DFT results

At the PBE level, a sheet of Sc4COCl4 shows a density of states within about 0.2 eV of the Fermi level of 0.304 states/eV per atom.
At the PBEsol level, Zn2VSc (P4/mmm) shows a volume of 15.7 Å³/atom.
At the PBEsol level, ordered SnS0.25Te0.75 (Pm) shows a volume of 29.6 Å³/atom.
At the r2SCAN level, LaAu (Cmcm) (+2.25% shear strain between [100] and [001]) shows a mean distance to the nearest neighbour of 3.139 Å, a shortest distance from Au to its first shell of neighbours of 3.139 Å and a longest distance from Au to its first shell of neighbours of 3.246 Å.